- MgZrRh (No. 62), Cu_Rh defect, 1-in-8 replacement: DFT-PBEsol D(E) averaged from about 0.4 eV below to about 0.4 eV above EF 0.620 states/eV per atom
- Sc₄Rh₃Cu (No. 123): DFT-HSE06 calculated E_gap 0.00 eV
- InRuGa (Cmcm): DFT-PBEsol volume per atom 16.2 Å³ per atom
- Ge6SSe4Te (P1), I substituting for Te, 1 in 4: DFT (LDA) calculated largest gap near EF 0.205 eV, calculated occupied-unoccupied gap 0.000 eV
- In₃PAs₂ (No. 164): DFT-PBEsol incompressibility 75 GPa
- PtCu₃ (No. 221), Y_Pt defect, 1-in-8 replacement: vdW-DF2 (remark: doubtful: it includes the strain energy of another functional's geometry) substitutional energy -0.06 eV
- LiGaSi₂O₆ clinopyroxene (No. 15), (001) surface, 9.9 Å thin film: DFT-HSE06 E_vac − E_CBM 3.35 eV
- BeAg2SnSe4 (I-42m), Cu substituting for Be, 1 in 4: vdW-DF3-opt2 (remark: doubtful: it includes the strain energy of another functional's geometry) substitutional energy 1.17 eV
- Rb₂CdSnTe₄ (No. 121): r²SCAN+SOC (remark: doubtful: it includes the strain energy of another functional's geometry) ΔEf -0.80 eV atom⁻¹
- Sm₂BiO₂ (No. 139): DFT-PBEsol total magnetic moment per atom 2.05 Bohr magnetons per atom
- CoCu₂Al₄ (No. 166): DFT (LDA) total magnetic moment per atom 0.00 Bohr magnetons per atom
- BaAlGeF (No. 129): DFT-PBEsol volume per atom 21.5 Å³ per atom
- Ca2Au3Ga4Al (P-4m2): DFT-PBEsol D(E) averaged from about 0.4 eV below to about 0.4 eV above EF 0.405 states/eV per atom
- HfGeSiN₄ (No. 24), V_Ge× defect, 28-atom supercell, elemental reference states: PET-OMat-S (machine-learned potential) (remark: doubtful: the cell, or its vacuum, may be too small for this result) E_form 5.06 eV
- Na₂Te₂O₇ (No. 74), Ag_Na defect (site 1 of 2), 1-in-8 replacement: DFT-HSE06 (remark: doubtful) calculated largest gap near EF 1.151 eV
- InBi3Te4 (I4/mmm), (100) surface, 9.6 Å film: HSE03 calculated E_gap 0.00 eV